Simulation summary

La5Au2Ga (space group I4/mcm, tetragonal); r2SCAN; plasma frequency 2.36 eV; rms Fermi velocity 2.61 ×10⁵ m/s; resistivity times mean free path 24.9 ×10⁻¹⁶ Ω m²; lowest plasma frequency 2.30 eV; highest plasma frequency 2.40 eV; resistivity times mean free path along best axis 24.3 ×10⁻¹⁶ Ω m²
K2AgP4O12 (space group Cc, monoclinic); r2SCAN; electrons per atom (filled shells, K 3p) 6.0; band centre from the valence band top (filled shells, K 3p) -11.26 eV; electrons per atom (filled shells, Ag 4d) 9.4; band centre from the valence band top (filled shells, Ag 4d) -2.50 eV; electrons per atom (filled shells, P 3p) 1.1; band centre from the valence band top (filled shells, P 3p) -6.22 eV
YNiRh2Ga4 (space group R-3m, rhombohedral); r2SCAN; states at the Fermi level per eV per atom of its element (Y 4d) 0.48; states at the Fermi level per eV per atom of its element (Ni 3d) 0.59; states at the Fermi level per eV per atom of its element (Rh 4d) 0.63; states at the Fermi level per eV per atom of its element (Ga 4s) 0.045; states at the Fermi level per eV per atom of its element (Ga 4p) 0.27
MoO3-II (space group P21/m); r2SCAN+rVV10; shear modulus 49.1 GPa; Young's modulus 116 GPa; Poisson ratio 0.18; density 4.84 g/cm³; hydrostatic bulk modulus 41.2 GPa; universal anisotropy index 2.8 [lab value: MoO3 (Pnma): density 4.696 g/cm³ (299 K)]
LiSrYSe3 (space group C2/m, monoclinic); r2SCAN+rVV10; nearest neighbours (Li–Se) 2.59 Å; nearest neighbours (Y–Se) 2.83 Å; nearest neighbours (Sr–Se) 3.08 Å
LaPt2Si2 (space group P4/nmm, tetragonal); r2SCAN; interband ε2 (3 eV) 12; interband ε2 (5 eV) 9.1
La5PdIn4 (space group P4/mmm); r2SCAN; field gradient Vzz (Pd) 0.97 ×10²¹ V/m²; field gradient's asymmetry (Pd) 0.00; quadrupole coupling size (Pd) 15.4 MHz; highest NQR line (Pd) 4.63 MHz
LuAu2 (space group I4/mmm, tetragonal); r2SCAN; bulk modulus 121 GPa
Ba3BiP (space group Pnma, orthorhombic); r2SCAN+rVV10; volume 43 Å³ per atom
Cu3Sn (space group P6_3/mmc, hexagonal); r2SCAN; states at Fermi level with spin-orbit coupling 0.25 per eV per atom
SrLa7Cu3ZnO16 (space group P1, triclinic); r2SCAN; calculated band gap 0.4 eV
Mg2TiRh4Sn (space group P4/mmm, tetragonal); r2SCAN; mean interband ε2 from 800 to 2500 nm 25
rubidium tellurate (space group C2/m, monoclinic); r2SCAN; electrons per atom (filled shells, O 2p) 5.0; band centre from the valence band top (filled shells, O 2p) -1.26 eV
CuAgAuZn (space group I-4m2, tetragonal); r2SCAN; reflectance (450 nm) 48 %; reflectance (550 nm) 89 %; reflectance (633 nm) 95 %; reflectance (650 nm) 95 %
Li2Mg3PaSe6 (space group C2/m, monoclinic); r2SCAN; calculated band gap 1.0 eV
BaMnSi (space group P4/nmm, tetragonal); r2SCAN+rVV10; shear modulus 24.3 GPa; Young's modulus 58.2 GPa; Poisson ratio 0.20; density 4.78 g/cm³; hydrostatic bulk modulus 30.8 GPa; universal anisotropy index 1.4